A neutral sulfur monovacancy (next to 2 Mg and 2 Zn) in MgS3Zn2 (P31m, no. 157) (36-atom cell, from the pure elements) was studied in PET-MAD-S 1.6+D3(BJ) (machine-learned potential), where its formation enthalpy equals 4.3 eV.

Within r²SCAN, the (100) SScSe surface (P-1, no. 2) (3.7 Å film) is found to have a surface energy per unit area of 0.6 J/m^2.

the (100) Ag2Al2Sr surface (I4/mmm, no. 139) (8.7 Å film) was studied in SCAN+rVV10, where its calculated VBM–CBM gap equals 0.0 eV.

Within r2SCAN+SOC, the (110) CHfSiZr surface (P4/mmm, no. 123) (7.5 Å film) (remark: doubtful: it includes the strain energy of another functional's geometry) is found to have a surface energy per unit area of 1.1 J/m^2.

Within SOGGA11, zirconium substituting for tungsten (site 1 of 2) in Co12TaTiW2 (Amm2, no. 38) (1 in 4) (remark: doubtful: it includes the strain energy of another functional's geometry) is found to have a substitution energy of -0.6 eV.

The (100) surface of Sr2TiO3F2 (P4/nmm) (7.5 Å film) was studied in HSE12s, where its calculated Eg (direct) equals 5.308 eV.

Tantalum substituting for vanadium in BrCl5Rb2V (I4mm, no. 107) (1 in 4) was studied in SCAN+rVV10, where its DOS within ~0.4 eV of EF equals 0.222 states/eV per atom, its degree of spin polarisation around EF equals 99.93 %, its total spin magnetic moment of the cell equals 4 Bohr magnetons and its highest spin magnetic moment among all atomic sites equals 1.440 Bohr magnetons.

Within PET-OMAD-S (machine-learned potential), a neutral selenium monovacancy (site 5 of 7) in Cd7HgSe7Te (P3m1, no. 156) (48-atom cell, from the pure elements) is found to have a formation enthalpy of 2.7 eV.

Within HSE06+D3(BJ), a neutral phosphorus monovacancy in HgP2 (P-3m1, no. 164) (27-atom cell, P-rich) (remark: doubtful: it includes the strain energy of another functional's geometry) is found to have a formation enthalpy of 2.4 eV.

the (10-11) Co6Nb5Ta2 surface (R-3m, no. 166) (12.6 Å film) was studied in HSE, where its E_vac − EF equals 4.2 eV.

Within r2SCAN+D3(BJ), IrK2O4 (C2/m, no. 12) is found to have a net spin moment of 0.1 μB per atom.

Within GFN1-xTB (tight binding), Al3As2GaNP (Cm, no. 8) is found to have a Voigt–Reuss–Hill shear modulus of 34.55 GPa, an E_VRH of 89.22 GPa, an energy of mixing ΔE_mix (reference states: Ga4NPAs2 and Al4NPAs2, both in space group I-42m) of -35.40 meV per atom, a Hill-averaged Poisson ratio of 0.291, an empirical Vickers hardness estimate of 5.217 GPa and a polycrystalline longitudinal elastic wave velocity vl of 5.574 km s⁻¹.

Ga2SrYZn2 (P-3m1, no. 164) was studied in HSE, where its DOS within ~0.4 eV of EF equals 0.310 states/eV per atom.

A neutral titanium-on-cobalt antisite (site 2 of 2) in Al5Co4Ti (P4/mmm, no. 123) (40-atom cell, from the pure elements) was studied in r²SCAN (remark: doubtful: it includes the strain energy of another functional's geometry), where its formation enthalpy equals 2.2 eV.

Within r²SCAN, zinc substituting for magnesium (next to 1 Ca and 11 Mg) in CaMg8 (I4/mmm, no. 139) (1 in 24) is found to have a cell length a of 9.603 Å, a cell length c of 4.685 Å, an avg. dopant–NN distance (12 neighbors) of 3.159 Å and a ΔV_atom/V_atom of -1.707 %.

the (11-20) ordered Sc0.5Al0.5N surface (P3m1, no. 156) (8.3 Å film) was studied in r²SCAN, where its ionisation energy equals 4.6 eV.

Within r2SCAN+D3(BJ)+SOC, a neutral Mo vacancy in TaW2Mo (F-43m) (32-atom cell, from the pure elements) is found to have a formation enthalpy of 4.1 eV.

The (0001) surface of MnPt2Sn4 (R-3m) (9.1 Å film) was studied in DFT-LDA, where its net spin moment equals 0.5 μB per atom.

Within HSE, NaAgGa2Se4 (I-4) (remark: doubtful: the cell and its end members may not have kept one structure) is found to have an energy of mixing ΔE_mix (reference states: AgGaSe2 and NaGaSe2, both in space group I-42d) of 11.11 meV per atom.

Within GGA-PBEsol, the (100) surface of BaMnPF (P4/nmm) (3.9 Å film) is found to have an E_vac − EF of 3.4 eV.

The (100) surface of Mo2CoB2 (Immm) (9.4 Å film) was studied in r²SCAN, where its DOS within ~0.2 eV of EF equals 0.542 states/eV per atom.

A two-dimensional (2D) nanosheet of INTh (P4/nmm, no. 129) (1 layer) was studied in HSE06+D3(BJ), where its calculated Eg (direct) equals 3.912 eV.

Neutral hydrogen in an interstitial position in N4NbTa2Zr (P-6m2, no. 187) (32-atom cell, from the pure elements) was studied in r²SCAN, where its formation enthalpy equals 0.6 eV.

Within HSE, radium substituting for potassium (site 3 of 3) in K2O3S (P-3m1, no. 164) (1 in 12) is found to have a total spin magnetic moment of the cell of 1 Bohr magnetons and a highest spin magnetic moment among all atomic sites of 0.089 Bohr magnetons.

ordered Sr0.75Ca0.25O3 (C2, no. 5) was studied in HSE, where its volume equals 14 Å³ per atom.

the (100) LaNRh2Si2 surface (I4/mmm, no. 139) (4.0 Å film) was studied in r2SCAN+SOC (remark: doubtful: it includes the strain energy of another functional's geometry), where its surface energy per unit area equals 1.7 J/m^2.

Calcium substituting for scandium (site 1 of 2) in Al3GaN6Sc2 (P4mm, no. 99) (1 in 8) was studied in optB86b-vdW (remark: doubtful: it includes the strain energy of another functional's geometry), where its substitution energy equals 4.0 eV.

Within HSE, a (001) film of CrIr2 (about 8 Å thick ({0001} on the underlying hexagonal axes)) is found to have a DOS within ~0.2 eV of EF of 0.775 states/eV per atom.

Within r2SCAN+rVV10, Cl substituting for O in Ba3NiN2O (P4/mmm) (1 in 4) (remark: doubtful: the moment doesn't fit the electron count, so bands are partly filled on this k-mesh) is found to have a calculated maximum bandgap in the neighbourhood of the Fermi energy of 0.251 eV and a calculated ε(lowest unoccupied) − ε(highest occupied) of 0.000 eV.

Within r2SCAN+rVV10, niobium substituting for silicon in wurtz-stannite Cu2HgSe4Si (1 in 4) is found to have a total spin magnetic moment of the cell of 0.999 Bohr magnetons and a highest spin magnetic moment among all atomic sites of 0.601 Bohr magnetons.

the (10-10) Co3Pd surface (P6_3/mmc, no. 194) (8.9 Å film) was studied in WC (remark: doubtful: it includes the strain energy of another functional's geometry), where its surface energy per unit area equals 2.2 J/m^2.

the (10-10) Cs2F6Pb surface (P-3m1, no. 164) (11.1 Å film) was studied in HSE, where its electron affinity equals 2.8 eV.